First-principles data

| compound | symmetry | case | method | remark | distance between As and its 4 nearest Se neighbours [angstrom] | spring constant along the As–Se axis for each of the 4 nearest Se atoms [eV/Å²] |
|---|---|---|---|---|---|---|
| zinc-blende ZnSe | F-43m | As on Zn's site, charge +1 | DFT-HSE06 | from a small supercell, whose images affect the defect strongly | 2.59 | 3.5 |